Simulation summary

Task: estimate the DD-PBE0 on HSE06 geometries result for interstitial Pt in diamond cubic Si in Fd-3m (charge +1, spin 1/2, about C2h symmetry, nucleus: Si with 4 Si at 2.35 to 2.37 Å, 3.75 Å from the atom with the most spin, mean of 4 alike) (remark: probably depends on the cell's size; the isotropic part lacks core polarization).
Answer: Fermi-contact hyperfine coupling a for silicon-29 -4.63 MHz and axial spin-dipolar term b of the ²⁹Si A-tensor (A∥ = a_iso + 2b) -1.63 MHz

Q: What does PBEsol on HSE06 geometries give for a N_Si center in β-trisilicon tetranitride (charge 0, spin 1/2, about C1 symmetry, nucleus: Si with 4 N at 1.72 to 1.79 Å, 2.76 Å from the atom with the most spin) (remark: the isotropic part lacks core polarization)?
A: The Fermi-contact hyperfine coupling a for silicon-29 is -6.25 MHz and the axial spin-dipolar term b of the ²⁹Si A-tensor (A∥ = a_iso + 2b) is -1.47 MHz.

Q: What does DD-PBE0 on HSE06 geometries give for a C_Si center in α-quartz silicon(IV) oxide (charge -1, spin 1/2, about C1 symmetry, nucleus: Si with 4 O at 1.61 to 1.63 Å, 2.63 Å from the atom with the most spin) (remark: this charge is never the stable one; the isotropic part lacks core polarization)?
A: The Fermi-contact hyperfine coupling a for silicon-29 is -15.3 MHz and the axial spin-dipolar term b of the ²⁹Si A-tensor (A∥ = a_iso + 2b) is -1.93 MHz.

Task: estimate the DD-PBE0 on HSE06 geometries result for N on C's site next to interstitial N in 4H-SiC in P63mc (4H polytype, charge +1, spin 1/2, on the quasi-cubic site of C, about Cs symmetry, nucleus: Si with 4 C at 1.80 to 1.88 Å, 1.8 Å from the atom with the most spin, mean of 2 alike) (remark: the isotropic part lacks core polarization).
Answer: Fermi-contact hyperfine coupling a for silicon-29 31.3 MHz and axial spin-dipolar term b of the ²⁹Si A-tensor (A∥ = a_iso + 2b) 0.81 MHz